At the r²SCAN level, Ge2 Li1 Sm1 (space group Pnma, No. 62) shows a ΔEf of -0.74 eV per atom.
According to r²SCAN, Ba3 Ge2 Sr1 (space group Ibam, No. 72) has a ΔEf of -0.60 eV per atom.
According to r²SCAN, Ac2 Ag1 F8 Rb1 (space group Pmmm, No. 47) has a ΔEf of -3.67 eV per atom.
According to r²SCAN, Ni1 Pt3 Sn4 Sr2 (space group P4̄m2, No. 115) has a ΔEf of -0.74 eV per atom.
According to r2SCAN+U+rVV10, CsFe2SnCl8 (space group C2/m) has a ΔEf of -1.27 eV per atom.
According to r2SCAN+rVV10, Br7 Ga1 S1 (space group Pc, No. 7) has a ΔEf of -0.45 eV per atom.
At the r2SCAN+U level, Ce1 Cr2 O8 Tl1 (space group C2/m, No. 12) shows a ΔEf of -2.12 eV per atom.
At the r²SCAN level, Au7 Ga2 In2 (space group C2/m, No. 12) shows a ΔEf of -0.17 eV per atom.
According to r²SCAN, As3 Ca1 Ni4 (space group P4/mmm, No. 123) has a ΔEf of -0.52 eV per atom.
At the r²SCAN level, Cu2 Ge2 Sc1 (space group P4/nmm, No. 129) shows a ΔEf of -0.36 eV per atom.
At the r²SCAN level, NiPd14Ga (space group Amm2) shows a ΔEf of -0.10 eV per atom.
At the r²SCAN level, Cu1 Ga2 Y1 (space group Cmmm, No. 65) shows a ΔEf of -0.59 eV per atom.
According to r²SCAN, Al3 N3 Ti2 V4 (space group C2/c, No. 15) has a ΔEf of -1.04 eV per atom.
According to r²SCAN, Y3RhPt8 (space group R3m) has a ΔEf of -0.92 eV per atom.
According to r2SCAN+U, Mg1 O4 Ti2 (space group P1, No. 1) has a ΔEf of -3.11 eV per atom.
At the r2SCAN+U level, Fe1 Mn3 Nb8 O24 (space group P2, No. 3) shows a ΔEf of -2.82 eV per atom.